Calculated properties

| crystal | symmetry | functional | formation energy [eV/atom] |
|---|---|---|---|
| tetragonal Ba4TaP4 | P42/nmc | r²SCAN+rVV10 | -1.16 |